DFT results

* the aqueous cleavage of the Si-Si bond of Si(OH)3-SiH3 (a cluster model of silicon) by F⁻, no further explicit waters, etchant at 1 mol/L, associative path: ωB97M-V/SMD//B3LYP-D4 (remark: this method missed its lab check; with so few waters the separated reactants lie too high, so the etchant seems too reactive) ΔE‡_elec(gas) contribution to ΔG‡ (25 °C) -23.5 kJ mol⁻¹, solvation contribution to the Gibbs free energy of activation (implicit solvent, 25 °C) 27.8 kJ mol⁻¹, contribution of the zero-point energy change to the free energy of activation at 25 °C 8.3 kJ mol⁻¹, finite-temperature enthalpy correction to the Gibbs free energy barrier (without ZPVE) at 25 °C -2.7 kJ mol⁻¹, −TΔ‡S (25 °C) 7.6 kJ mol⁻¹
* a-Si3N4 with coverages of 4.3 nm⁻² for F and 4.3 nm⁻² for NH, etch step (*N)3SiF + HCl(g) → (*N)2SiClF + *NH (HCl breaking the Si-N back bond), at the Si that starts bonded to F at 1.58, N at 1.73, N at 1.77 and N at 1.80 Å, whose 1.77 Å bond breaks, 1.16 nm² cell: r2SCAN+rVV10 (remark: not checked against measurements; its edge-sharing tetrahedra may be unusually reactive; one patch of a glass that a learned potential made; one site of one small amorphous model; the surface is metastable, as it has a lower form) reaction energy from separated reactants to product 0.03 eV